First-principles data

With PBEsol, we obtain for an isolated Cu adatom on Pt(111) covered with 0.25 ML of I (remark: the added element's arrangement is assumed) a closest Pt separation at the diffusion saddle point (lowest-barrier hop) of 2.49 angstrom, an adatom height at the transition state of the easiest hop, relative to the clean surface's outermost atom of -0.24 angstrom, a q$_{Bader}$(TS), lowest-barrier hop of 0.35 e and an absolute Hirshfeld spin moment of the adatom at the saddle point of the easiest hop of 0.00 μB.